First-principles data

Mg3SeTe2 [Imm2], +3% uniaxial deformation along [100], cell otherwise fixed by DFT (LDA) => energy relative to the unstrained structure 5.099 meV/atom, uniaxial stress σ (positive in tension) 1.714 GPa
HfTiB4 [P6/mmm], +1.2% uniaxial strain along [0001] by MACE-MPA-0 (machine-learned potential) => energy relative to the unstrained structure 1.924 meV/atom, uniaxial stress σ (positive in tension) 5.472 GPa
InAlAsSb [P3m1], -3% uniaxial deformation along [11-20], cell otherwise fixed by DFT (LDA) (remark: doubtful) => energy relative to the unstrained structure 7.330 meV/atom
stannite Cu2ZnGeSe4 [I-42m], +1.5% biaxial strain in the (001) plane by PBE+D3(BJ) => energy relative to the unstrained structure 2.168 meV/atom, average in-plane stress (tensile positive) 1.003 GPa
manganese zinc selenide (MnZnSe2) [P3m1], (11-20) biaxial strain, ε = -2.4% by MACE-MPA-0 (machine-learned potential) => energy relative to the unstrained structure 6.025 meV/atom, average in-plane stress (tensile positive) -1.566 GPa
Sn2Ge2S4TeSe3, sheet, isotropic in-plane strain of +1.6% by DFT (LDA) => energy relative to the unstrained structure 5.565 meV/atom, mean in-plane stress (σxx + σyy)/2 (negative in compression) 1.414 N/m
Ag-Ni-Sn compound Ag2NiSn [Pm], (001) biaxial strain, ε = +1.2% by SevenNet-0 (machine-learned potential) => energy relative to the unstrained structure 1.029 meV/atom, average in-plane stress (tensile positive) 0.757 GPa
Bi5Sb3 [R3m], +1.6% uniaxial strain along [11-20] by PW91 => energy relative to the unstrained structure 1.375 meV/atom, uniaxial stress σ (positive in tension) 0.819 GPa
Hf2Zr2C3N [R-3m], (0001) biaxial strain, ε = -2.4% by SevenNet-l3i5 (machine-learned potential) => energy relative to the unstrained structure 22.29 meV/atom, average in-plane stress (tensile positive) -12.09 GPa
monoclinic Ni4B3, (100) biaxial strain, ε = +2% by CHGNet 0.3.0 (machine-learned potential) => energy relative to the unstrained structure 2.180 meV/atom, average in-plane stress (tensile positive) 2.119 GPa
GeSiO4 [I-4], -2% biaxial strain in the (001) plane by optB88-vdW (remark: doubtful: it includes the strain energy of another functional's geometry) => energy relative to the unstrained structure -0.059 meV/atom
W-Mo-Ni compound WMo2Ni2 [C2/m], +2% uniaxial deformation along [100], cell otherwise fixed by PET-OMat-S (machine-learned potential) => energy relative to the unstrained structure 6.573 meV/atom, uniaxial stress σ (positive in tension) 7.366 GPa
Cd2Zn8S8TeSe [Pm], +1.5% uniaxial deformation along [100], cell otherwise fixed by Stillinger-Weber (force field) => energy relative to the unstrained structure 2.105 meV/atom, uniaxial stress σ (positive in tension) 2.036 GPa
bismuth tungsten oxide (Bi2WO6) [Cmce], ε_[001] = -1%, uniaxial by PET-OMat-S (machine-learned potential) => energy relative to the unstrained structure 0.840 meV/atom, uniaxial stress σ (positive in tension) -1.891 GPa
cadmium mercury selenide (CdHgSe2) [P-4m2], (001) in-plane biaxial strain of +1%, no out-of-plane cell relaxation by Stillinger-Weber (force field) => energy relative to the unstrained structure 2.019 meV/atom, average in-plane stress (tensile positive) 1.139 GPa
hafnium nickel germanide (HfNiGe) [F-43m], (001) in-plane biaxial strain of +2%, no out-of-plane cell relaxation by DFT-PBEsol => energy relative to the unstrained structure 14.04 meV/atom, average in-plane stress (tensile positive) 6.757 GPa